Simulation summary

r2SCAN+rVV10 predicts that an isolated sheet of SnPtS2Se2 (Pm) (1 monolayer) has a mean NN distance of 2.472 Å, a geometric thickness (center to center of the outermost atoms) of 2.912 Å, a unit-cell edge length a of 3.676 Å and a unit-cell parameter b of 6.345 Å.

MACE-MPA-0+D3(BJ) (machine-learned potential) gives zinc on the gallium site (next to 1 Ga and 3 S) in ordered In0.5Ga0.5S0.5Se0.5 (P3m1) (1/8 substitution) a ΔE_sub of 0.22 eV.